Calculated properties

Crystal & Space group & Case & Method & Result \\
\hline
ZrSi2 & Cmcm & free-standing 0.83 nm diameter [100] nanowire, 12 atoms per repeat, as Zr4Si8 & DFT (r2SCAN) & share of the bulk's bonds lost in the ideal cut (bonds of up to 3.27 Å) 31 %; share of undercoordinated atoms in the ideal cut 83 % \\
cubic ScAl & Pm$\bar{3}$m & freestanding nanowire (growth direction [111], diameter 0.77 nm), 14 atoms per unit cell, composition Al$_{7}$Sc$_{7}$ & DFT (r2SCAN) & share of the bulk's bonds lost in the ideal cut (bonds of up to 3.51 Å) 37 %; share of undercoordinated atoms in the ideal cut 86 % \\
trigonal tantalum heminitride & P$\bar{3}$m1 & freestanding nanowire (growth direction [10$\bar{1}$0], diameter 0.82 nm), 21 atoms per unit cell, composition Ta$_{14}$N$_{7}$ & DFT (r2SCAN) & share of the bulk's bonds lost in the ideal cut (bonds of up to 2.61 Å) 24 %; share of undercoordinated atoms in the ideal cut 57 % \\
tetragonal ditantalum silicide & I4/mcm & freestanding nanowire (growth direction [110], diameter 0.84 nm), 30 atoms per unit cell, composition Ta$_{20}$Si$_{10}$ & DFT (r2SCAN) & share of the bulk's bonds lost in the ideal cut (bonds of up to 3.16 Å) 30 %; share of undercoordinated atoms in the ideal cut 83 % \\
TaSi2 & P6222 & free-standing 0.83 nm diameter [2-1-10] nanowire, 18 atoms per repeat, as Ta6Si12 & DFT (r2SCAN) & share of the bulk's bonds lost in the ideal cut (bonds of up to 3.13 Å) 33 %; share of undercoordinated atoms in the ideal cut 78 % \\
trigonal Pd$_{2}$Al$_{3}$ & P$\bar{3}$m1 & freestanding nanowire (growth direction [0001], diameter 0.44 nm), 5 atoms per unit cell, composition Al$_{3}$Pd$_{2}$ & DFT (r2SCAN) & share of the bulk's bonds lost in the ideal cut (bonds of up to 3.08 Å) 57 %; share of undercoordinated atoms in the ideal cut 100 % \\
Ru2Al3 & I4/mmm & free-standing 1.09 nm diameter [110] nanowire, 30 atoms per repeat, as Al18Ru12 & DFT (r2SCAN) & share of the bulk's bonds lost in the ideal cut (bonds of up to 3.18 Å) 25 %; share of undercoordinated atoms in the ideal cut 77 % \\